Calculated properties

At the PET-OMat-S (machine-learned potential) level, BC5Hf3Ta3 (Cm) ((001) in-plane biaxial strain of -1.6%) shows an energy relative to the unstrained cell of 11.04 meV/atom and a mean in-plane stress, positive in tension of -9.403 GPa.
According to BLYP+D3, AlGa3N4 (P3m1) (+1% biaxial strain parallel to (10-10), zero out-of-plane strain) (remark: doubtful: it includes the strain energy of another functional's geometry) has an energy relative to the unstrained cell of -6.659 meV/atom.
According to GGA-PBEsol, GaInSb2 (P3m1) (+3.6% shear, axes [1-100] and [0001]) has an energy relative to the unstrained cell of 2.435 meV/atom and a shear stress of 0.689 GPa.
According to GGA-PBE, Ba3Ti2SnO9 (Cmmm) (+2.4% uniaxial strain along [100], other dimensions held) has an energy relative to the unstrained cell of 6.688 meV/atom and a uniaxial stress, positive in tension of 6.465 GPa.
According to LDA, Si3Sn (R3m) ((0001) in-plane biaxial strain of +3%) has an energy relative to the unstrained cell of 20.58 meV/atom and a mean in-plane stress, positive in tension of 4.546 GPa.
According to r²SCAN, Ge9Si (R3m) ((0001) in-plane biaxial strain of -1%) has an energy relative to the unstrained cell of 2.746 meV/atom and a mean in-plane stress, positive in tension of -1.974 GPa.
At the bond-order (force field) level, Cd4SeTe3 (P3m1) (+2% biaxial strain in the (0001) plane) shows an energy relative to the unstrained cell of 5.927 meV/atom and a mean in-plane stress, positive in tension of 1.436 GPa.
According to r²SCAN+rVV10, Hf2SSe3 (P3m1) ((0001) in-plane biaxial strain of +2%) has an energy relative to the unstrained cell of 8.946 meV/atom and a mean in-plane stress, positive in tension of 2.914 GPa.
At the PET-OMat-S (machine-learned potential) level, NiAs-type SbTi (uniaxial strain ε = +2% along [0001]) shows an energy relative to the unstrained cell of 1.867 meV/atom and a uniaxial stress, positive in tension of 1.357 GPa.
According to r²SCAN, MoO6W (Pc) (+3.6% shear, axes [001] and [010]) has an energy relative to the unstrained cell of 1.966 meV/atom and a shear stress of 1.287 GPa.
According to MEAM (force field), Al ((110) in-plane biaxial strain of -3.6%) has an energy relative to the unstrained cell of 16.47 meV/atom and a mean in-plane stress, positive in tension of -4.373 GPa.
According to PBE+D3(BJ), Al4SSe3 (P3m1) (uniaxial strain ε = +0.5% along [11-20]) has an energy relative to the unstrained cell of 0.152 meV/atom and a uniaxial stress, positive in tension of 0.434 GPa.
At the MACE-MPA-0 (machine-learned potential) level, O6ScSr2Ta (C2/c) ((001) in-plane biaxial strain of +1%) shows an energy relative to the unstrained cell of 2.124 meV/atom and a mean in-plane stress, positive in tension of 2.507 GPa.
According to GGA-PBEsol, Cd3Mg2O8Zn3 (P3m1) (uniaxial strain ε = -2.4% along [0001]) has an energy relative to the unstrained cell of 2.624 meV/atom and a uniaxial stress, positive in tension of -2.393 GPa.
According to PET-OMat-S (machine-learned potential), LaYPt4Ga4 (P4mm) (-2% biaxial strain in the (001) plane) has an energy relative to the unstrained cell of 3.944 meV/atom and a mean in-plane stress, positive in tension of -1.780 GPa.
According to CHGNet 0.3.0+D3(BJ) (machine-learned potential), Al2BiLaO6 (R32) ((0001) in-plane biaxial strain of -1.5%) has an energy relative to the unstrained cell of 4.444 meV/atom and a mean in-plane stress, positive in tension of -4.415 GPa.